Computed values

Crystal; Case; Theory; Remark; Result
SiH₂Cl₂ adsorbed on a bare AlN(101̄0) slab; adsorbed without dissociation, 1.08/nm²; r²SCAN+rVV10; at best metastable, as a reacted form is lower in r2SCAN+rVV10; "shortest bond from adsorbate Cl to surface Al 2.60 Å; largest change in Si-Cl bond length on adsorption 0.037 Å; largest change in Si-H bond length on adsorption -0.013 Å"
monatomic chlorine adsorbed on the (110) facet of NiAl terminated by both Al and Ni after uptake of 8.5 oxygen adatoms per square nanometer; A = 0.94 nm²; rev-vdW-DF2; "the surface itself rearranges; the layer rearranges into a higher form than its reference, and a lower one may exist"; shortest bond from adsorbate Cl to surface Al 2.35 Å
Ti(CH3NCH2)(N(CH3)2)Cl2 adsorbed on Al-terminated γ-TiAl(110); -; rev-vdW-DF2; -; "shortest bond from adsorbate Cl to surface Al 2.42 Å; longest Ti-N bond length within the adsorbate 2.28 Å; longest C-N bond length within the adsorbate 1.48 Å; longest Ti-Cl bond length within the adsorbate 2.42 Å"
Al(CH₃)₂Cl₂/Al₃Ta(110) (Al-terminated); -; rev-vdW-DF2; -; "shortest bond from adsorbate Cl to surface Al 2.42 Å; longest Al-C bond length within the adsorbate 1.96 Å; longest Al-Cl bond length within the adsorbate 2.33 Å"
TiCl₄ adsorbed on hydroxylated α-Al₂O₃(11̄02), with 4.1 terminal OH and 4.1 bridging OH per nm²; adsorbed without dissociation, 0.82/nm²; r²SCAN+rVV10; a bond of the surface opens; "shortest bond from adsorbate Cl to surface Al 2.31 Å; shortest bond from adsorbate Ti to surface O 1.91 Å; shortest hydrogen bond (O-H···Cl, from the surface's H to the acceptor) 2.21 Å; largest change in Ti-Cl bond length on adsorption 0.381 Å"